DFT results

RPBE ΔSCF on r2SCAN+rVV10 geometries run on clean W(110), surface W atom (bonded to 10 W, and to N of the adsorbate; 0.2 Å above the adsorbate-free surface's top heavy atom; one of 3 alike) beside intact adsorbed Hf(NMe2)4, 0.88 nm⁻² coverage (remark: its lab check passed, but had no case like this; at best metastable, as a reacted form is lower) finished: BE(W 4f7/2) relative to the Fermi edge with single-line experimental calibration = 31.27 eV, tungsten 4f7/2 core-electron binding energy shift (ΔCEBE) from the same level in the substrate = -0.12 eV